DFT results

Hf2OTi2 (P4/mmm), +2% uniaxial deformation along [110]
functional: DFT-PBEsol
softest optical mode frequency at q = 0 (negative if unstable): 129.3 cm-1

ClF4NO (I4cm)
functional: r²SCAN+D3(BJ)
softest optical mode frequency at q = 0 (negative if unstable): 60.09 cm-1

SiGe7 (P-4m2)
functional: Tersoff (force field)
volume: 22.3 Å3/atom

BGaP2 (P-4m2), +1% uniaxial deformation along [001]
functional: WC
strain energy: 0.911 meV/atom
uniaxial stress (+ tensile, − compressive): 1.880 GPa

AgCu2RbSeTe (Cm)
functional: DFT (r2SCAN)
direction-averaged hole mass mh (harmonic mean): 0.539 m₀
maximum zone-centre vibrational frequency of the computational cell: 306.7 cm-1
E_mix (ref. RbCu3TeSe and RbAg3TeSe, both P3m1): -5.912 meV/atom

ordered Mg0.75Hg0.25O (P-6m2)
functional: SevenNet-l3i5 (machine-learned potential)
remark: without LO-TO splitting
highest optical phonon frequency at Γ: 526 cm-1

NbTiPtSe6 (P3m1)
functional: PET-OMat-S (machine-learned potential)
remark: doubtful: it includes the strain energy of another functional's geometry
formation energy from the elements: -0.75 eV per atom

Hg3Mg3Se5Te (P3m1)
functional: PET-OMAD-S (machine-learned potential)
formation energy from the elements: -0.68 eV per atom